* amorphous gallium-zinc oxide (1:1 Ga:Zn), O atom (bonded to 3 Ga; 3.52 Å from the defect) at interstitial H (charge -1; as a hydroxyl; nearest metals Zn at 2.6 Å, Ga at 2.6 Å, Zn at 2.7 Å, Zn at 2.8 Å and Ga at 2.9 Å): LAK on r2SCAN geometries (remark: such values missed their lab check; a learned potential made the glass; metals trap two of the electrons) ¹⁷O quadrupole coupling constant (C_Q) 4.54 MHz
* amorphous indium-gallium oxide (1:2 In:Ga), O atom (bonded to 1 In and 2 Ga; 3.50 Å from the defect) at an O vacancy (charge +2; the missing O was bonded to 1 In and 2 Ga; nearest metals In at 2.4 Å, Ga at 2.5 Å, Ga at 2.6 Å, Ga at 2.8 Å and Ga at 3.2 Å): HSE06 on r2SCAN geometries (remark: such values missed their lab check; a learned potential made the glass; includes a lasting rearrangement of the glass) ¹⁷O quadrupole coupling constant (C_Q) 5.03 MHz